formula & space group & system & functional & density of states within about 0.4 eV of the Fermi level [states/eV per atom] \\
\hline
tetragonal TiNbRu2 & P4/mmm & neutral Nb-site vacancy (VNb), supercell of 32 atoms & r²SCAN & 0.529 \\